Task: estimate the MS2 result for BaFe2Al9 (P6/mmm) (-1% biaxial strain parallel to (0001)) (remark: doubtful).
Answer: near-Fermi-level density of states (DOS, window half-width ≈ 0.4 eV) 0.512 states/eV per atom